Computed values

Compound, Symmetry, Theory, Formation energy per atom [eV/atom]
BaAu, #63, DFT-r2SCAN, -0.8
Na2ScHf2As3S2, #139, DFT-r2SCAN, -1.3